Crystal  Symmetry  Theory  Remark  Result
ScSe3Sn  No. 148  r²SCAN+rVV10  -  mass density 5.05 g/cm³; cohesive energy per atom 4.25 eV atom⁻¹
CuLiSe  No. 216  r2SCAN  -  enthalpy of formation -0.7 eV atom⁻¹
FeMoO3  No. 155  r²SCAN+U with independent particles and r²SCAN+U's gap, where absorption reaches 1 per μm  by direct transitions alone, 0.07 eV above the indirect gap  threshold energy hν for an absorption coefficient of 1 per micron 1.52 eV
ordered SnSe0.5S0.5(010) surface  No. 31  r2SCAN  -  surface energy 0.1 J/m²